First-principles data

compound & theory & remark & BDE(0 K) [eV] \\
\hline
IrH → Ir + H (gas phase) & r2SCAN-D4//ωB97X-D3(BJ) & not checked against measurements; includes a large, rough spin-orbit shift & 3.13 \\